Simulation summary

formula, space group, system, functional, remark, substitutional energy [eV]
SrTa3O6, R3m, "Ba(Sr), 1/5 substitution", PBEsol, -, 0.08
MgIn2Bi, P4/mmm, "Tl(In), 1/16 substitution", MACE-MPA-0 (machine-learned potential), -, 0.04
NbCrP, P31m, "Cl(P) (next to 6 Cr and 3 Nb), 1/9 substitution", LDA, doubtful: it includes the strain energy of another functional's geometry, 3.65
Au7In6Sn2, R3, "Sb(Sn) (10-fold site), 1/4 substitution", HSE06, doubtful, -0.18
chalcopyrite CuAlS2, I-42d, "Sb(Cu), 1/10 substitution", r2SCAN+D3(BJ)-ATM, -, 3.47
Sn3Ge3Se4Te2, Cm, "Bi substituting for Te (next to 4 Ge and 2 Sn), 1 in 6", BLYP, doubtful: it includes the strain energy of another functional's geometry, 1.30
C14 Laves phase ScTc2, -, "Mg(Sc), 1/12 substitution", SCAN+rVV10, doubtful: it includes the strain energy of another functional's geometry, 1.09
BiInS3, Pnma, "As(Bi), 1/8 substitution", LDA, doubtful: it includes the strain energy of another functional's geometry, 0.86
Sn3PtS6Se2, P3m1, "P(Se) (next to 3 Pt), 1/6 substitution", r2SCAN+D3(BJ), -, 0.83
ScHf2Al9, P4/mmm, "Ga(Al) (site 4 of 4), 1/36 substitution", r2SCAN+SOC, doubtful: it includes the strain energy of another functional's geometry, -0.01
Zr2Ti2NbN5, R-3m, "Sn(Nb), 1/4 substitution", rMS-RPBEl, doubtful: it includes the strain energy of another functional's geometry, 4.96
ScZr2P, Cmcm, "Sb(P), 1/6 substitution", r2SCAN, -, 1.71